DFT results

When an yttrium substitutional on lanthanum (7-fold site) in La<sub>3</sub>AuS<sub>6</sub> (space group P-1) (1 out of 9) is calculated with DFT (PBEsol), the substitution energy is 0.26 eV.
When As substituting for Ru in RuO2 (space group P42/mnm) (1 in 8) is calculated with hybrid DFT (HSE06), the substitution energy is -0.36 eV.
When a chromium substitutional on cobalt in CoPtF<sub>6</sub> (space group R-3) (1 out of 4) is calculated with DFT (PBEsol), the substitution energy is -2.31 eV.
We ran DFT (PBEsol) on a sulfur substitutional on oxygen (site 2 of 4) in Ba<sub>3</sub>ZrTa<sub>2</sub>O<sub>9</sub> (space group P4/mmm) (1 out of 18) and found that its substitution energy is 3.73 eV.